| crystal | symmetry | case | method | remark | result |
|---|---|---|---|---|---|
| rhombohedral silver antimony selenide | R-3m, no. 166 | - | HSE06 | - | theoretical least direct gap 0.93 eV |
| monoclinic MoLu2O5 | C2/m, no. 12 | - | PET-MAD, harmonic, on a structure that the potential relaxed and DFT didn't | - | lowest optical phonon at Γ (negative if imaginary) by a learned potential 104 cm⁻¹; highest phonon at Γ without the LO shift by a learned potential 750 cm⁻¹; lowest phonon among the waves that double the cell (negative if imaginary) by a learned potential 53 cm⁻¹; most imaginary phonon (negative, or 0 if there is none) by a learned potential 0 cm⁻¹; top of the phonon spectrum by a learned potential 750 cm⁻¹; mean phonon frequency by a learned potential 323 cm⁻¹ |
| monoclinic IrZr4Si4 | C2/m, no. 12 | (1 1 -2)-oriented surface | r2SCAN | - | work function 4.39 eV |
| triclinic VNbAl2Te6 | P-1, no. 2 | - | r2SCAN+rVV10 | - | theoretical least direct gap 0.20 eV |
| Mg4Co8Si16O39(CN)F9 | P1 | - | r2SCAN+U+rVV10 | - | shear modulus 21 GPa; Young's modulus 53 GPa |
| Fe2Al5Ge3 | P3m1 | - | r2SCAN | the magnetic order is undecided | largest atomic moment 2.79 μB; magnetisation 0.09 T; size of the spin polarisation at Fermi level 0.00 %; lead of parallel spins over the best other order -1 meV per magnetic atom |
| orthorhombic Cu2Y2O5 | Pbam, no. 55 | - | r2SCAN linear response, Monte Carlo | - | Néel temperature by linear response 212 K |
| orthorhombic BeZnSiO4 | I212121, no. 24 | - | HSE06 | - | theoretical least direct gap 6.06 eV; density 4.12 g/cm³; energy above competing phases 83 meV/atom |